Simulation summary

Compound; Space group; System; Functional; Result
trigonal ZrTiTlC; No. 164; -; DFT (PBEsol); "ρ 8.93 g cm⁻³; DOS at the Fermi level 0.30 per eV per atom"
tetragonal AgAuCl4; No. 82; -; hybrid DFT (HSE06); theoretical energy band gap 1.97 eV
tetragonal Li2PdAg2; No. 139; -; DFT (r2SCAN); magnetization M 0.00 Bohr magnetons per atom
tetragonal TiNbCN; No. 123; -; DFT (r2SCAN); E_f -1.23 eV atom⁻¹
NbS2ICl; P-1; -; r2SCAN+rVV10; "min ω_opt(Γ) 66 cm^-1; max. Gamma-point phonon frequency (incl. LO/TO splitting) 591 cm^-1"
orthorhombic Sr2YH7; No. 44; -; r2SCAN+rVV10; effective mass of electrons 0.88 m_e
double perovskite Cs2NaLaCl6; -; -; r2SCAN+rVV10; "min ω_opt(Γ) -31 cm^-1; max. Gamma-point phonon frequency (incl. LO/TO splitting) 295 cm^-1"
defect chalcopyrite ZnGa2Te4; -; temperature: 300, bands: hse06, carriers: electrons, doping: 19; AMSET (r2SCAN's bands fitted to HSE06's, with spin-orbit coupling); "μe (AMSET, 300 K) 142 cm² V⁻¹ s⁻¹; AMSET electron mobility along the second-best axis at 300 K 126 cm² V⁻¹ s⁻¹; relative contribution of polar optical phonons to electron scattering in the pure crystal at 300 K 98 %; polar optical phonon scattering rate of electrons in the pure crystal at 300 K 28.1 per ps; μn from AMSET at 300 K and 10¹⁹ electrons/cm³ 156 cm² V⁻¹ s⁻¹; electrical conductivity σ calculated with AMSET for 10¹⁹ cm⁻³ electron doping at 300 K 251 S/cm"